{"formula": "cubic Nb₆SnBi", "sg": "Pm3̄", "xc": "PBEsol+SOC", "DOS within ~0.2 eV of EF [states/eV per atom]": 1.224}
{"formula": "orthorhombic ZrAgPdAu", "sg": "Pmmm", "case": "fixed ZrRhPdAu cell", "xc": "DFT-HSE06", "DOS within ~0.2 eV of EF [states/eV per atom]": 0.838, "Fermi velocity averaged over the Fermi surface [10⁵ m/s]": 3.298}
{"formula": "tetragonal PtRh₃", "sg": "P4/mmm", "case": "fixed PtAu₃ cell", "xc": "TPSS", "DOS within ~0.2 eV of EF [states/eV per atom]": 1.920, "Fermi velocity averaged over the Fermi surface [10⁵ m/s]": 3.079}
{"formula": "ReIr3", "sg": "P63/mmc", "xc": "WC", "remark": "doubtful", "DOS within ~0.2 eV of EF [states/eV per atom]": 0.797}
{"formula": "trigonal MgYIr₂Ge₂", "sg": "P3̄m1", "xc": "HSE12s", "DOS within ~0.2 eV of EF [states/eV per atom]": 0.338}
{"formula": "SrMgTiPt2", "sg": "I-4m2", "xc": "r2SCAN+SOC", "DOS within ~0.2 eV of EF [states/eV per atom]": 0.743}
{"formula": "tetragonal In₃O₄I", "sg": "P4/mmm", "case": "fixed Bi₃O₄I cell", "xc": "LAK", "DOS within ~0.2 eV of EF [states/eV per atom]": 0.103}
{"formula": "tetragonal In₂Si", "sg": "I4/mcm", "case": "fixed In₂Al cell", "xc": "rMS-RPBEl", "DOS within ~0.2 eV of EF [states/eV per atom]": 0.409}
{"formula": "gold", "case": "uniaxial ε_[110] = +3%, ε⊥ = 0", "xc": "DFT-r2SCAN", "DOS within ~0.2 eV of EF [states/eV per atom]": 0.275, "Fermi velocity averaged over the Fermi surface [10⁵ m/s]": 14.14, "orientationally averaged unscreened plasma frequency [eV]": 9.012, "ρ × λ (directional average) [10⁻¹⁶ Ω m²]": 8.700, "uniaxial stress (tension positive) [GPa]": 4.888, "measured": "unstrained Au (Fm-3m): plasma energy = 8.6 eV (Drude fit to optical data)"}
{"formula": "orthorhombic Ta₂FeCoCu₄", "sg": "Cmmm", "xc": "DFT-PBEsol", "DOS within ~0.2 eV of EF [states/eV per atom]": 0.479, "isotropic shear modulus μ (Hill approximation) [GPa]": 50.57, "VRH-averaged elastic modulus E [GPa]": 140.8, "Hill-averaged Poisson ratio": 0.392, "polycrystalline longitudinal elastic wave velocity vl [km s⁻¹]": 4.835, "S-wave velocity of the polycrystalline material [km s⁻¹]": 2.035}
{"formula": "tetragonal Sr₂Ir₂AlSi", "sg": "P4mm", "case": "-3% (001) biaxial strain", "xc": "vdW-DF-cx", "remark": "doubtful: it relaxed to a cell whose proportions differ from the given one's by over 8%", "DOS within ~0.2 eV of EF [states/eV per atom]": 0.575, "E_strain [meV per atom]": 24.41, "average in-plane stress (σxx + σyy)/2 (tensile > 0) [GPa]": -5.698}
{"formula": "tetragonal Sr₂Ir₂GaGe", "sg": "P4mm", "xc": "optB88-vdW", "DOS within ~0.2 eV of EF [states/eV per atom]": 0.520}